Crystal  Symmetry  Case  Theory  HSE06-BTE average phonon linewidth normalized by frequency at 300 K [%]
Pb3Sb4O9  R3  temperature: 300  Boltzmann equation in the hybrid HSE06  14.09